DFT results

1. aqueous [SnCl(OH)5]²⁻, octahedral, singlet: ωB97M-V/SMD//B3LYP-D4 with no outer waters WBO(Sn–Cl) 0.48, lowest Wiberg index between tin and a hydroxo ligand 0.51, max Wiberg BO for Sn–hydroxo bonds 0.52
2. aqueous-phase [SnCl$_{3}$(H$_{2}$O)$_{3}$]+, distorted octahedral, singlet: ωB97M-V/SMD//B3LYP-D4 with no outer waters WBO(Sn–Cl) 0.74, WBI for the Sn–O$_{water}$ bond 0.33
3. [SnCl(OH)$_{3}$(H$_{2}$O)$_{2}$]⁰(aq), distorted octahedral, singlet: ωB97M-V/SMD//B3LYP-D4 with no outer waters WBO(Sn–Cl) 0.65, lowest Wiberg index between tin and a hydroxo ligand 0.60, max Wiberg BO for Sn–hydroxo bonds 0.61, minimum tin–water Wiberg bond index 0.26, max Wiberg BO for Sn–aqua bonds 0.28
4. [SnCl$_{2}$(H$_{2}$O)$_{4}$]²⁺(aq), octahedral, singlet: ωB97M-V/SMD//B3LYP-D4 with no outer waters WBO(Sn–Cl) 0.80, minimum tin–water Wiberg bond index 0.36, max Wiberg BO for Sn–aqua bonds 0.38